Calculated properties

Within r²SCAN+D3(BJ), NbVI6 in P-31m is found to have a formation enthalpy of -0.94 eV/atom.
Within PET-OMAD-S (machine-learned potential), MgZn6S7 in R3m is found to have a formation enthalpy of -0.91 eV/atom.
Within PET-MAD-S 1.6 (machine-learned potential), SnPd2Cu in P4/mmm is found to have a formation enthalpy of -0.35 eV/atom.
Ge4SeTe3 in Cm was studied in DFT-r2SCAN, where its formation enthalpy equals -0.06 eV/atom.
Sc4CoAg2Ga in R-3m was studied in DFT-r2SCAN, where its formation enthalpy equals -0.36 eV/atom.
Pd2GeO6 in C2/m was studied in r²SCAN+D3(BJ), where its formation enthalpy equals -0.90 eV/atom.
Within DFT-PBEsol, YInCO in R-3m is found to have a formation enthalpy of -1.19 eV/atom.
Within DFT-PBEsol, Ir2CoAl2 in I4/mmm is found to have a formation enthalpy of -0.34 eV/atom.